formula; symmetry; theory; theoretical smallest direct gap [eV]
Ca₂TaNO₃; #63; DD-r2SCANH; 2.655